{"formula": "linzhiite (FeSi2)", "case": "(101) surface plane, 9.5 Å film", "experiment": "bulk FeSi2 (Cmce): band gap = 0.88 eV (thermal gap extrapolated to 0 K, intrinsic range, resistivity vs temperature)", "xc": "PBEsol", "calculated VBM–CBM gap [eV]": 0.00}
{"formula": "PbFAt", "sg": "P4/nmm", "case": "two-dimensional (2D) nanosheet, 2 layers", "xc": "rSCAN", "electron affinity (EA) [eV]": 4.22}
{"formula": "Ti3Ta2NbGeSi2", "sg": "Amm2", "xc": "r2SCAN", "D_calc [g/cm^3]": 8.425, "avg. NN distance r_NN [angstrom]": 2.585, "cell parameter a [angstrom]": 3.549, "lattice parameter b [angstrom]": 11.85, "unit-cell parameter c [angstrom]": 6.817, "mean bond length at the Nb site for 11-fold coordination [angstrom]": 2.877}
{"formula": "SbAt3", "sg": "R-3", "case": "two-dimensional (2D) nanosheet, 3 layers", "xc": "rVV10", "directionally averaged hole effective mass (harmonic mean) [m0]": 1.732}